Simulation summary

Within PET-OMat-S (machine-learned potential), Be3 Hg2 S5 (space group R3m, no. 160) is found to have a shear modulus (Hill average) of 32.63 GPa, a Young's modulus (Hill average) of 84.18 GPa, an elastic constant C11 of 94.10 GPa, an elastic constant C12 of 40.68 GPa, an elastic constant C13 of 45.02 GPa and an elastic constant C33 of 174.8 GPa.
Within r2SCAN+rVV10, MnGa (space group Cmcm) (+1.2% shear strain between [100] and [010]) is found to have a net magnetic moment of 1.66 μB/atom.
Ba1 Ga1 Sr2 (space group P4mm, no. 99) was studied in PBEsol, where its elastic constant C13 equals 11.18 GPa, its elastic constant C33 equals 23.16 GPa, its elastic constant C44 equals 12.47 GPa, its Drude plasma energy (mean over directions) equals 2.522 eV, its Drude plasma energy (in the basal plane) equals 2.732 eV and its Drude plasma energy (along c) equals 2.036 eV.
Within HSE06, S1 Zr2 (space group P6<sub>3</sub>/mmc, no. 194) (under uniaxial strain of +1.5% in the [0001] direction, other dimensions fixed) (remark: without LO-TO splitting) is found to have a highest zone-center phonon frequency of 317 cm-1.
Within r2SCAN, diamond (C) (ε_[111] = -2.4%, uniaxial) (remark: without LO-TO splitting) is found to have a highest zone-center phonon frequency of 1396 cm-1. In the lab, unstrained C (diamond, Fd-3m) shows a highest zone-centre phonon of 1331 cm⁻¹ (Raman).
MgHg3Zn2S2Se4 (space group P1) was studied in LDA (remark: doubtful: the gap is so narrow that the bands may be inverted), where its mean electron effective mass equals 0.05 m_e.
K5 P2 Rb1 (space group P3m1, no. 156) was studied in r2SCAN, where its lowest optical phonon at the zone centre (negative if imaginary) equals 51.10 cm⁻¹.
Within PBEsol, La10CuAu (space group I4/mmm) is found to have a volume of 30.4 Å³/atom.
Ba1 Na2 Se4 Si1 (space group I-42m, no. 121) was studied in r2SCAN, where its hole mass (harmonic mean over directions) equals 1.023 m_e.
Within PBEsol, KAuS (space group Cmcm) (remark: without LO-TO splitting) is found to have a highest zone-center phonon frequency of 332 cm-1.
Al2 B1 Ga1 P4 (space group Pmm2, no. 25) was studied in WC, where its formation energy equals -0.37 eV/atom.
Within PET-OMAD-S (machine-learned potential), Cd1 O1 (space group I4/m, no. 87) (ε_[100] = +1.2%, uniaxial) is found to have a lowest optical phonon at the zone centre (negative if imaginary) of 36.81 cm⁻¹.
N2 Sc1 Zr1 (space group P4/mmm, no. 123) (ε_[110] = -1%, uniaxial) was studied in PBEsol, where its density of states within about 0.2 eV of the Fermi level equals 0.216 states/eV per atom, its mean Fermi velocity equals 8.896 10⁵ m/s, its energy relative to the unstrained cell equals 1.812 meV/atom and its uniaxial stress, positive in tension equals -5.124 GPa.
Cl6 Cs2 Ir1 Li1 (space group Fm-3m, no. 225) was studied in HSE06, where its bulk modulus equals 22 GPa.
Al3 As1 In1 Sb3 (space group Cm, no. 8) was studied in r2SCAN+D3(BJ), where its hole mass (harmonic mean over directions) equals 0.183 m_e.
Ba1 Ni1 P2 V1 (space group I-4m2, no. 119) was studied in HSE06 (remark: doubtful: it includes the strain energy of another functional's geometry), where its formation energy equals -1.04 eV/atom.